{"compound": "Li2Cd3SiTe3S3", "space_group": "P1", "system": "(011) surface", "method": "r²SCAN", "γ_surf [J/m²]": 0.33}
{"compound": "NaYMgTeSe2", "space_group": "R3m", "system": "(0001) surface", "method": "r²SCAN", "γ_surf [J/m²]": 0.43}
{"compound": "K5MnZrNbO5F6(110) surface", "space_group": "P-42_1m", "method": "r²SCAN+rVV10", "remark": "may be polar", "γ_surf [J/m²]": 0.83}
{"compound": "MgAl3(001) surface", "space_group": "P4/mmm", "method": "r²SCAN", "γ_surf [J/m²]": 0.98}
{"compound": "Rb3TaO3(O2)", "space_group": "P2_1/c", "system": "(100) facet", "method": "r²SCAN", "γ_surf [J/m²]": 0.18}
{"compound": "Sc2TcNi(210) surface", "space_group": "Fm-3m", "system": "non-spin-polarized", "method": "r²SCAN+rVV10", "γ_surf [J/m²]": 2.02}
{"compound": "CsAg", "space_group": "Fm-3m", "system": "(311) surface", "method": "r²SCAN+rVV10", "γ_surf [J/m²]": 0.23}
{"compound": "CsCu2Br3", "space_group": "Cmcm", "system": "(131) surface", "method": "r²SCAN+rVV10", "γ_surf [J/m²]": 0.22}
{"compound": "LuBi3O6(102) surface", "space_group": "Pc", "method": "r²SCAN", "γ_surf [J/m²]": 0.55}
{"compound": "Cu2MgIn2S5(20-1) surface", "space_group": "Cm", "method": "r²SCAN", "γ_surf [J/m²]": 0.60}
{"compound": "InGa3S4(0001) surface", "space_group": "P3m1", "system": "same orientation, cut at a different position", "method": "r²SCAN+rVV10", "γ_surf [J/m²]": 0.13}
{"compound": "CuAgP4", "space_group": "Pc", "system": "(110) surface", "method": "r²SCAN", "remark": "may be polar", "γ_surf [J/m²]": 0.70}
{"compound": "TiRhPt6BeSi", "space_group": "I4mm", "system": "(114) surface", "method": "r²SCAN", "γ_surf [J/m²]": 2.07}
{"compound": "orthorhombic perovskite CaCoO3(001) surface", "space_group": "Pnma", "method": "r²SCAN", "γ_surf [J/m²]": 0.81}
{"compound": "YGe3(170) surface", "space_group": "Cmcm", "method": "LDA", "γ_surf [J/m²]": 1.15}
{"compound": "LiAlGe6(1-10) surface", "space_group": "P-1", "method": "r²SCAN+rVV10", "remark": "may be polar", "γ_surf [J/m²]": 1.10}
{"compound": "Y2BiGaO5(10-10) surface", "space_group": "P-6m2", "method": "r²SCAN", "γ_surf [J/m²]": 0.94}
{"compound": "Ge3P7Se3", "space_group": "P21", "system": "(001) surface", "method": "r²SCAN+rVV10", "γ_surf [J/m²]": 0.21}
{"compound": "SrAl3(100) surface", "space_group": "Cmcm", "method": "r²SCAN", "γ_surf [J/m²]": 0.85}
{"compound": "Fe8Co3Ni(10-10) surface", "space_group": "P-3m1", "method": "r²SCAN", "γ_surf [J/m²]": 2.67}
{"compound": "LiAgGa2Se4(101) surface", "space_group": "I-4", "method": "r²SCAN", "γ_surf [J/m²]": 0.41}
{"compound": "calcium dichloride(331) surface", "space_group": "Fm-3m", "method": "r²SCAN", "γ_surf [J/m²]": 0.25}
{"compound": "CuAlGeSiAs4(211) surface", "space_group": "I-4", "method": "r²SCAN", "γ_surf [J/m²]": 0.83}
{"compound": "Re2PS4I2(001) surface", "space_group": "P-1", "method": "r²SCAN+rVV10", "γ_surf [J/m²]": 0.18}